Calculated properties

CaZrSe3 in Pnma
functional: r2SCAN+rVV10
energy separation between the two highest valence bands: 0.03 eV